ωB97M-V/SMD//B3LYP-D4 with no outer waters predicts that the aqueous [VO(C3H2O4)(H2O)3] complex (distorted octahedral, doublet, ligand bound by 2 carboxyl O; ligand, in any protonation state: malonate) has an IAO partial charge of V of 1.42 e, a q_IAO(mal) of -1.34 e, a mean IAO fragment charge per aquo ligand of 0.15 e, an IAO charge q(O) of the oxo group of -0.53 e, a partial charge on the most positive H atom from intrinsic atomic orbital analysis of 0.444 e and an electron spin population at the vanadium centre of 1.12.
RPBE//rev-vdW-DF2 predicts that Mo(C6H6)2 on Si-terminated tetragonal MoSi2(112) with 19.4 preadsorbed Mo atoms per nm² (1.65 nm² cell) (remark: the same calculation in rev-vdW-DF2 missed its lab check on clean surfaces; the surface itself rearranges; an adsorbed state may be short-lived; it binds differently on the clean surface) has an adsorption energy relative to that on the clean surface (positive = destabilized) of -3.80 eV.
PBEsol on HSE06 geometries gives a pair made of Sc incorporated on the Mg sublattice and F incorporated on the O sublattice (ScMg–FO) in MgO (Fm-3m) (charge +1, spin 1/2, about C2v symmetry, nucleus: F with 5 Mg at 2.08 to 2.24 Å and 1 Sc at 2.26 Å, part of the defect, 2.26 Å from the atom with the most spin) a Voronoi spin population of the atom of 0.038 electrons.
LAK with a full core hole on r2SCAN geometries gives an O atom (neighbours Ga at 1.90 Å (which has 4 O), Ga at 1.91 Å (4 O), Ga at 1.93 Å (4 O); 2.78 Å from the defect) at an O vacancy (charge 0; the missing O was bonded to 2 Ga and 1 Zn; nearest metals Ga at 1.7 Å, Zn at 1.7 Å, Ga at 2.4 Å, Ga at 3.2 Å and Ga at 3.5 Å) in amorphous Ga-Zn-O with Ga:Zn = 2:1 (remark: such values missed their lab check; a learned potential made the glass) an O K-edge XANES onset shift (same atom, with defect minus without) of 0.01 eV and a ΔE_centroid (O K-edge XAS, relative to the same atom without the defect) of -0.20 eV.
rev-vdW-DF2 gives the cyclo[C(O)CCH2CHCCCH2CH2] surface species on iridium (100) a shortest interfacial O–Ir bond, adsorbate O to surface Ir of 2.15 Å, a shortest interfacial C–Ir bond, adsorbate C to surface Ir of 2.04 Å, a length of the O–C bond in the adsorbed state of 1.38 Å and a largest C-C bond length inside the adsorbate of 1.55 Å.
DFT-PBEsol predicts that N atom adsorption on the (111) surface of Rh (Fm-3m) (unreconstructed, with the B step (close-packed, with a triangular microfacet), on the vicinal (332) surface with terraces 12.3 Å wide, one N per 8.0 Å of step, with N in the terrace's middle, in an fcc hollow, bonded to 3 Rh of the terrace) (remark: not checked against measurements; on a coarse k-mesh; may be a saddle) has a relative energy ΔE with respect to the preferred site in the middle of the terrace of 0.19 eV.
DFT-r2SCAN gives the Cl interstitial (Cl_i) in ZrSi2 (Cmcm) (most stable site, Cl takes a site of Si and pushes that atom out, Cl next to 2 Zr and 7 Si, host Si displaced off the lattice sites, Cl taken from Cl2 gas) (remark: not checked against measurements) a solution energy E_sol excluding zero-point energy of 3.82 eV and a ZPE-corrected solution energy of 3.84 eV.
DFT-r2SCAN gives an O atom (bonded to 2 In and 1 Ga; 2.57 Å from the defect) (the lower in coupling of 2 such) at interstitial H (charge +1; as a hydroxyl; nearest metals In at 2.7 Å, In at 2.7 Å, In at 2.8 Å, Ga at 3.1 Å and In at 3.5 Å) in amorphous In-Ga-O with In:Ga = 3:1 (remark: such values missed their lab check; a learned potential made the glass) a NQCC C_Q for ¹⁷O of 3.88 MHz and an EFG tensor asymmetry of 0.08.
HISS predicts that a pair made of In at a substitutional site and In at a substitutional site (InGe–InGe) in alpha-Ge (net spin 1 μB at charge -1 and 0 μB at charge -2) (remark: the pair isn't bound at some charges) has a configuration coordinate displacement ΔQ for the -1/-2 transition of 2.30 amu^½ Å and a maximum ionic displacement between the -1 and -2 charge states of 0.08 Å.
DFT-HSE06 gives iodine ad-atom on a single freestanding sheet of 2H-phase MoTe2 (remark: a further charge may be stable) a maximum stable defect charge q_max of 1 e and a smallest stable q (signed) of -1 e.
LDA on PBEsol geometries gives amorphous solid Rh35Ti65 (melt-quenched) (remark: a learned potential made the glass) a DOS at the Fermi level of 1.1 states/(eV atom).
rev-vdW-DF2 predicts that the band of the symmetric N-H stretch of hydrogen-bonded NH2 bonded to Si (one mode per cell) at the reacting site after the step N-H* + Hf(NMe2)4 → N-Hf(NMe2)3* + HNMe2 on NH2/NH-terminated amorphous Si3N4 (4.3 NH2/nm², 4.3 NH/nm²) (1.2 nm² cell) (remark: not checked against measurements; one small patch, and a learned potential made the glass; the product may have lower forms) has an absolute IR intensity A per cell (E-field perpendicular to the surface) of 0.8 km/mol.